{"compound": "amorphous SiO2 with 4.1 OH/nm²", "system": "band of the Hf-Cl stretch of Cl bonded to Hf (one mode per cell) at the reacting site before the step O-H* + (O)2HfCl2* → (O)3HfCl* + HCl (earlier: HfCl4 binds at O-H and loses Cl as HCl, then the grafted group loses Cl as HCl to another O-H), cell covering 1.5 square nanometres", "method": "r2SCAN+rVV10", "remark": "not checked against measurements; one small patch, and a learned potential made the glass; less sure, as it couples to atoms that were held", "absolute IR intensity A per cell (E-field perpendicular to the surface) [km/mol]": 46}
{"compound": "silicon (100)-(2×1) surface with one OH group and one hydrogen atom per dimer and the groups lined up on one side of the row", "system": "band of the Si-O stretch of OH bonded to Hf and Si (one mode per cell) at the reacting site after the step O-H* + HfCl4 → O-HfCl3* + HCl, cell covering 1.2 square nanometres", "method": "rev-vdW-DF2", "remark": "not checked against measurements; the product may have lower forms", "absolute IR intensity A per cell (E-field perpendicular to the surface) [km/mol]": 36}
{"compound": "amorphous HfO2 with 6.7 OH per nm²", "system": "band of the antisymmetric Hf-O stretch of OH bonded to two Hf (one mode per cell), 1.2 nm² cell", "method": "GGA-PBEsol", "remark": "not checked against measurements; one small patch, and a learned potential made the glass; less sure, as it couples to atoms that were held", "absolute IR intensity A per cell (E-field perpendicular to the surface) [km/mol]": 4.7}
{"compound": "β-Si3N4(0001) with 6.0 NH2/nm² and 6.0 NH/nm²", "system": "band of the rock of NH2 bonded to Si (5 modes per cell) at the reacting site before the step N-H* + Hf(NEtMe)4 → N-Hf(NEtMe)3* + HNEtMe, cell covering 1.5 square nanometres", "method": "r2SCAN+rVV10", "remark": "not checked against measurements", "absolute IR intensity A per cell (E-field perpendicular to the surface) [km/mol]": 7.8}